| compound | system | method | remark | Eth (thermochemical, 0 K) [eV] |
|---|---|---|---|---|
| the gas-phase ion-pair formation e⁻ + AlBr3(thf) → AlBr3⁻ + THF⁺ + e⁻ | thf: tetrahydrofuran | PBE0-D3(BJ)//ωB97X-D3(BJ) | not checked against measurements | 8.94 |
| gas-phase electron-impact dissociative ionization TiI + e⁻ → I⁺ + Ti + 2e⁻ | - | CCSD(T)//ωB97X-D3(BJ) | not checked against measurements; includes a large, rough spin-orbit shift; a ground state's spin is unsure | 13.01 |
| gas-phase dissociative ionization e⁻ + Si(NMe2)3 → Si(NMe2)2 + NMe2⁺ + 2 e⁻ | - | ωB97M-V//ωB97X-D3(BJ) | not checked against measurements; a ground state's spin is unsure; the ion is taken intact, though it has a lower isomer | 10.70 |
| gas-phase dissociative ionization e⁻ + Ru(Me-amd) → Ru⁺ + Me-amd + 2 e⁻ | Me-amd: N,N'-dimethylacetamidinato | r2SCAN-D4//ωB97X-D3(BJ) | not checked against measurements; a ground state's spin is unsure; an atom's spin-orbit lowering may be too small | 10.22 |